With HSE06 ΔSCF on r2SCAN geometries, we obtain for amorphous In-Ga-Zn oxide (In:Ga:Zn = 2:1:2) (defect-free, quenched sample 3) (remark: such values missed their lab check; a learned potential made the glass) a Δ(ΔBE) vs. crystalline In₂O₃ (mean O 1s BE minus mean In 3d BE) of 0.04 eV, a Δ[E_B(O 1s) − E_B(Ga 2p)] (mean binding energies, relative to crystalline β-Ga₂O₃) of -0.27 eV and a Δ(ΔBE) vs. crystalline ZnO (mean O 1s BE minus mean Zn 2p BE) of -0.31 eV.

With HSE06 ΔSCF on r2SCAN geometries, we obtain for amorphous In-Ga-Zn oxide (In:Ga:Zn = 3:2:1) (defect-free, quenched sample 1) (remark: such values missed their lab check; a learned potential made the glass) a Δ(ΔBE) vs. crystalline In₂O₃ (mean O 1s BE minus mean In 3d BE) of 0.07 eV, a Δ[E_B(O 1s) − E_B(Ga 2p)] (mean binding energies, relative to crystalline β-Ga₂O₃) of -0.41 eV and a Δ(ΔBE) vs. crystalline ZnO (mean O 1s BE minus mean Zn 2p BE) of -0.32 eV.

With HSE06 ΔSCF on r2SCAN geometries, we obtain for the amorphous oxide of In and Ga in the atomic ratio 1:1 (pristine, quenched model 2) (remark: such values missed their lab check; a learned potential made the glass) a Δ(ΔBE) vs. crystalline In₂O₃ (mean O 1s BE minus mean In 3d BE) of 0.04 eV and a Δ[E_B(O 1s) − E_B(Ga 2p)] (mean binding energies, relative to crystalline β-Ga₂O₃) of -0.34 eV.

Calculations on the amorphous oxide of In and Zn in the atomic ratio 1:1 (pristine, quenched model 4) with HSE06 ΔSCF on r2SCAN geometries (remark: such values missed their lab check; a learned potential made the glass) yield a Δ(ΔBE) vs. crystalline In₂O₃ (mean O 1s BE minus mean In 3d BE) of -0.14 eV and a Δ(ΔBE) vs. crystalline ZnO (mean O 1s BE minus mean Zn 2p BE) of -0.55 eV.

With HSE06 ΔSCF on r2SCAN geometries, we obtain for non-crystalline InGaZnO₄ (without defects) (remark: such values missed their lab check; a learned potential made the glass) a change in the mean binding-energy difference O 1s less In 3d (relative to crystalline In2O3, highest of 8 quenched samples) of 0.20 eV, a 1σ variation of the shift in mean ΔBE(O 1s − In 3d) across 8 quenched models of 0.07 eV, a change in the mean binding-energy difference O 1s less Zn 2p (relative to crystalline ZnO, mean over 8 quenched samples) of -0.31 eV, a change in the mean binding-energy difference O 1s less Zn 2p (relative to crystalline ZnO, lowest of 8 quenched samples) of -0.49 eV, a change in the mean binding-energy difference O 1s less Zn 2p (relative to crystalline ZnO, highest of 8 quenched samples) of -0.19 eV and a 1σ variation of the shift in mean ΔBE(O 1s − Zn 2p) across 8 quenched models of 0.1 eV.

Calculations on the amorphous oxide of In and Zn in the atomic ratio 1:3 (pristine, quenched model 4) with r2SCAN ΔSCF (remark: such values missed their lab check; a learned potential made the glass) yield a Δ(ΔBE) vs. crystalline In₂O₃ (mean O 1s BE minus mean In 3d BE) of 0.03 eV and a Δ(ΔBE) vs. crystalline ZnO (mean O 1s BE minus mean Zn 2p BE) of -0.53 eV.

With r2SCAN ΔSCF, we obtain for amorphous In-Ga-Zn oxide (In:Ga:Zn = 10:1:1) (defect-free, quenched sample 1) (remark: such values missed their lab check; a learned potential made the glass) a Δ(ΔBE) vs. crystalline In₂O₃ (mean O 1s BE minus mean In 3d BE) of -0.03 eV, a Δ[E_B(O 1s) − E_B(Ga 2p)] (mean binding energies, relative to crystalline β-Ga₂O₃) of -0.48 eV and a Δ(ΔBE) vs. crystalline ZnO (mean O 1s BE minus mean Zn 2p BE) of -0.57 eV.

Calculations on amorphous In-Ga-Zn oxide (In:Ga:Zn = 3:1:1) (defect-free, quenched sample 4) with LAK ΔSCF on r2SCAN geometries (remark: such values missed their lab check; a learned potential made the glass) yield a Δ(ΔBE) vs. crystalline In₂O₃ (mean O 1s BE minus mean In 3d BE) of 0.04 eV, a Δ[E_B(O 1s) − E_B(Ga 2p)] (mean binding energies, relative to crystalline β-Ga₂O₃) of -0.43 eV and a Δ(ΔBE) vs. crystalline ZnO (mean O 1s BE minus mean Zn 2p BE) of -0.38 eV.

With r2SCAN ΔSCF, we obtain for non-crystalline In–Ga–Zn oxide with [In]:[Ga]:[Zn] = 4:2:3 (pristine, quenched model 6) (remark: such values missed their lab check; a learned potential made the glass) a Δ(ΔBE) vs. crystalline In₂O₃ (mean O 1s BE minus mean In 3d BE) of 0.11 eV, a Δ[E_B(O 1s) − E_B(Ga 2p)] (mean binding energies, relative to crystalline β-Ga₂O₃) of -0.28 eV and a Δ(ΔBE) vs. crystalline ZnO (mean O 1s BE minus mean Zn 2p BE) of -0.25 eV.

Calculations on non-crystalline In–Ga–Zn oxide with [In]:[Ga]:[Zn] = 1:1:2 (without defects) with HSE06 ΔSCF on r2SCAN geometries (remark: such values missed their lab check; a learned potential made the glass) yield a change in the mean binding-energy difference O 1s less In 3d (relative to crystalline In2O3, highest of 6 quenched samples) of 0.19 eV, a 1σ variation of the shift in mean ΔBE(O 1s − In 3d) across 6 quenched models of 0.05 eV, a change in the mean binding-energy difference O 1s less Zn 2p (relative to crystalline ZnO, mean over 6 quenched samples) of -0.32 eV, a change in the mean binding-energy difference O 1s less Zn 2p (relative to crystalline ZnO, lowest of 6 quenched samples) of -0.36 eV, a change in the mean binding-energy difference O 1s less Zn 2p (relative to crystalline ZnO, highest of 6 quenched samples) of -0.28 eV and a 1σ variation of the shift in mean ΔBE(O 1s − Zn 2p) across 6 quenched models of 0.03 eV.

Calculations on amorphous In-Ga-Zn oxide (In:Ga:Zn = 4:1:1) (defect-free, quenched sample 3) with LAK ΔSCF on r2SCAN geometries (remark: such values missed their lab check; a learned potential made the glass) yield a Δ(ΔBE) vs. crystalline In₂O₃ (mean O 1s BE minus mean In 3d BE) of -0.07 eV, a Δ[E_B(O 1s) − E_B(Ga 2p)] (mean binding energies, relative to crystalline β-Ga₂O₃) of -0.42 eV and a Δ(ΔBE) vs. crystalline ZnO (mean O 1s BE minus mean Zn 2p BE) of -0.70 eV.

With HSE06 ΔSCF on r2SCAN geometries, we obtain for non-crystalline In–Ga–Zn oxide with [In]:[Ga]:[Zn] = 1:3:2 (pristine, quenched model 1) (remark: such values missed their lab check; a learned potential made the glass) a Δ(ΔBE) vs. crystalline In₂O₃ (mean O 1s BE minus mean In 3d BE) of 0.12 eV, a Δ[E_B(O 1s) − E_B(Ga 2p)] (mean binding energies, relative to crystalline β-Ga₂O₃) of -0.29 eV and a Δ(ΔBE) vs. crystalline ZnO (mean O 1s BE minus mean Zn 2p BE) of -0.19 eV.

Calculations on non-crystalline In–Ga–Zn oxide with [In]:[Ga]:[Zn] = 3:1:2 (pristine, quenched model 5) with LAK ΔSCF on r2SCAN geometries (remark: such values missed their lab check; a learned potential made the glass) yield a Δ(ΔBE) vs. crystalline In₂O₃ (mean O 1s BE minus mean In 3d BE) of 0.12 eV, a Δ[E_B(O 1s) − E_B(Ga 2p)] (mean binding energies, relative to crystalline β-Ga₂O₃) of -0.30 eV and a Δ(ΔBE) vs. crystalline ZnO (mean O 1s BE minus mean Zn 2p BE) of -0.25 eV.

With HSE06 ΔSCF on r2SCAN geometries, we obtain for the amorphous oxide of In and Zn in the atomic ratio 5:1 (pristine, quenched model 2) (remark: such values missed their lab check; a learned potential made the glass) a Δ(ΔBE) vs. crystalline In₂O₃ (mean O 1s BE minus mean In 3d BE) of -0.18 eV and a Δ(ΔBE) vs. crystalline ZnO (mean O 1s BE minus mean Zn 2p BE) of -0.34 eV.

Calculations on the amorphous oxide of In and Zn in the atomic ratio 1:2 (pristine, quenched model 1) with LAK ΔSCF on r2SCAN geometries (remark: such values missed their lab check; a learned potential made the glass) yield a Δ(ΔBE) vs. crystalline In₂O₃ (mean O 1s BE minus mean In 3d BE) of -0.07 eV and a Δ(ΔBE) vs. crystalline ZnO (mean O 1s BE minus mean Zn 2p BE) of -0.62 eV.

With LAK ΔSCF on r2SCAN geometries, we obtain for the amorphous oxide of In and Zn in the atomic ratio 2:1 (pristine, quenched model 2) (remark: such values missed their lab check; a learned potential made the glass) a Δ(ΔBE) vs. crystalline In₂O₃ (mean O 1s BE minus mean In 3d BE) of -0.15 eV and a Δ(ΔBE) vs. crystalline ZnO (mean O 1s BE minus mean Zn 2p BE) of -0.48 eV.